Simulation summary

## cadmium germanium nitride [Pna2₁, #33]
r2SCAN, without spin-orbit coupling, averaged at 300 K, over all directions results
avg. mh*: 1.50 m_e